DFT results

Tl3Au4Te3 (P21/m) by r²SCAN+rVV10 → net magnetic moment μ 0.00 Bohr magnetons per atom
AcSbTe (Pnma) by PBE → net magnetic moment μ 0.00 Bohr magnetons per atom
Cs2CrO4 (P-3m1) by r2SCAN → net magnetic moment μ 0.00 Bohr magnetons per atom
Y2BiO3Br3 (P21/m) by r²SCAN+rVV10 → net magnetic moment μ 0.00 Bohr magnetons per atom
Ca5Pb9MnSi9O33 (P-6) by r2SCAN (remark: the magnetic order is undecided) → net magnetic moment μ 0.09 Bohr magnetons per atom
RbGaF4 (P4/mbm) by HSEsol → net magnetic moment μ 0.00 Bohr magnetons per atom
V3Ni2Si (Fd-3m) by r²SCAN+rVV10 → net magnetic moment μ 0.83 Bohr magnetons per atom
FeONBr3 (Cc) by r2SCAN → net magnetic moment μ 0.00 Bohr magnetons per atom
Ba2Pa2O7 (R-3m) by r2SCAN → net magnetic moment μ 0.00 Bohr magnetons per atom
RbTlCl2 (Fm-3m) by r2SCAN → net magnetic moment μ 0.00 Bohr magnetons per atom
K2AuCrF6 (P-3m1) by r²SCAN+U (remark: the magnetic order is undecided) → net magnetic moment μ 0.30 Bohr magnetons per atom
ordered Mg0.2Cd0.8S (I-4) by HSEsol → net magnetic moment μ 0.00 Bohr magnetons per atom
B1 terbium monoantimonide by PBE (remark: 4f moments left out) → net magnetic moment μ 0.00 Bohr magnetons per atom
Tl2NiCoCl6 (P21/m) by r²SCAN+U+rVV10 (remark: the magnetic order is undecided) → net magnetic moment μ 0.00 Bohr magnetons per atom
Ta2Ni (P6222) by PBE → net magnetic moment μ 0.00 Bohr magnetons per atom
RbCuSe (Pmma) by r²SCAN+rVV10 → net magnetic moment μ 0.00 Bohr magnetons per atom